crystal & space group & system & theory & remark & result \\
\hline
bare bixbyite In2O3(111) & - & surface O atom (bonded to H and 3 In; 0.1 Å above the adsorbate-free surface's top heavy atom) beside reacted EtSH (split into C2H5S (on In) and H (on O)), coverage 0.56 per nm² & r²SCAN ΔSCF on r²SCAN+rVV10 geometries & its lab check passed, but had no case like this; other products may be lower & O 1s binding energy (referenced to the vacuum level of the adsorbate-free surface, calibrated to one measured line) 537.00 eV; XPS chemical shift of O 1s from the substrate component 2.06 eV; ΔBE_initial(O 1s) vs. substrate peak 0.94 eV; final-state component of the O 1s CLS (referenced to the substrate line) 1.12 eV \\
free-standing monolayer 2H-WS2 & - & - & HSE & - & theoretical electronic band gap 2.36 eV \\
MgO(100), bare before modification, with each of 5.7 O per nm² replaced by 2 Cl & - & reaction O(surface) + Cl2(g) → 2 Cl(surface) + 1/2 O2(g), cell area 1.41 nm² & r²SCAN+rVV10 & not checked against measurements; a rebuilt layer, which a real surface needn't reach & average reaction energy from zero to this coverage -0.54 eV \\
gaseous N2 & - & 10 Pa in 100 Pa of N2 & unimolecular rate theory on r²SCAN-D4//PBE0-D3(BJ) & the same calculation in ωB97M-V missed its lab check on main-group rates & log10 of an upper bound on the total one-step unimolecular decomposition rate in s⁻¹ at 100 °C -120.0; log10 of an upper bound on the total one-step unimolecular decomposition rate in s⁻¹ at 200 °C -93.3; log10 of an upper bound on the total one-step unimolecular decomposition rate in s⁻¹ at 300 °C -75.9; log10 of an upper bound on the total one-step unimolecular decomposition rate in s⁻¹ at 400 °C -63.7 \\
clean TiN(100) surface & - & reaction [C4H9S]* + TiCl4 → Cl* + [C4H9S]TiCl3 at a full inhibitor layer of butanethiol (bound by BuSH → C4H9S* + ½ H2; 5.6 per nm²), less one molecule per cell,, supercell area of 1.78 nm² & rev-vdW-DF2//r²SCAN+rVV10 & not checked against measurements; the reference layer relaxed to a lower form & reaction energy to the fully separated products, referenced to the separated reactants 0.51 eV \\
zincblende gallium antimonide & - & P_Ga defect, uncharged defects, concentration 1×10^20 cm^-3 & r²SCAN + T-matrix and Boltzmann transport & this method missed its lab check; rough, as its electronic state depends on the k-points & mean rate of pure mass-difference scattering of phonons by defects at 0.5 THz 0.0057 ns⁻¹; mean rate of pure mass-difference scattering of phonons by defects at 1 THz 0.12 ns⁻¹; mean rate of pure mass-difference scattering of phonons by defects at 1.5 THz 1.6 ns⁻¹; mean rate of pure mass-difference scattering of phonons by defects at 2 THz 7.7 ns⁻¹; mean rate of pure mass-difference scattering of phonons by defects at 3 THz 1.1 ns⁻¹ \\
amorphous Al2O3 with 7.2 OH per nm² & - & MoO2Cl2 adsorbed on a full inhibitor layer of (diethylamino)trimethylsilane (bound by SiMe3(NEt2) + H* → SiC3H9* + C4H11N; 2.7 per nm²), 1.11 nm² cell & optB88-vdW//r²SCAN+rVV10 & not checked against measurements; one patch of a glass that a learned potential made; the slab has a lower form & adsorption energy for molecular (undissociated) adsorption, negative if favorable -0.64 eV \\
AlMe2Cl adsorbed on bare cubic TaN(100), distorted & - & molecular adsorption, coverage 0.65 nm⁻² & rev-vdW-DF2 & the same calculation in r2SCAN+rVV10 missed its lab check; the thin slab distorts; the surface is metastable, as it has a lower form & binding energy relative to ½ (Me2AlCl)2 in the gas phase (negative = more stable than the free molecule) -1.72 eV \\
zincblende indium phosphide & - & Ga_P defect, total spin moment of 2 μB in the 0 charge state and 1 μB in the -1 charge state & DD-r²SCAN & the spin is unsure & charge-state transition level (-/0) referenced to the VBM 0.81 eV; charge-state transition level (-/0) under the CBM 0.67 eV \\
lithium tantalate & R3c & LiNbO₃-type phase, under pure shear stress on (0001) along [1̄100] & r²SCAN & not checked against measurements; the functionals may not fail in the same way; in r2SCAN an instability sets in before the peak & critical engineering shear strain at the stress peak 19.2 % \\
SiH₃F on Co/Si-terminated CoSi(100) & - & - & rev-vdW-DF2 & some starts fell apart, so it may be short-lived & change in zero-point energy upon adsorption 0.01 eV; net atoms-in-molecules (AIM) charge of the adsorbate -0.07 e; adsorption-induced work function shift Δφ for a surface area of 1.17 nm² per adsorbate 0.41 eV; upper end of the adsorbate's harmonic vibrational spectrum 2109 cm^-1 \\
cleavage of the Si–O bond of the borosilicate glass model cluster Si(OH)₃-OB(OH)₃⁻ by aqueous H₃PO₄ & - & 3 extra explicit H2O, [etchant] = 1 M, associative pathway & ωB97M-V/SMD//B3LYP-D4 & this method missed its lab check & Gibbs free energy of association of the separated reactants into the reactant complex at 25 °C -11.2 kJ/mol; Gibbs free energy of the first transition state (Si-O bond formation) relative to the separated reactants at 25 °C 37.8 kJ/mol; ΔG for forming the first intermediate, an adduct, from the separate reactants at 25 °C 35.2 kJ/mol; Gibbs free energy of the second transition state (H transfer) relative to the separated reactants at 25 °C 47.8 kJ/mol; second-intermediate free energy referenced to the free reactants (adduct, 25 °C) 18.1 kJ/mol; ΔG‡ for Si-O cleavage with H transfer via TS3 measured from the separated reactants at 25 °C 28.7 kJ/mol \\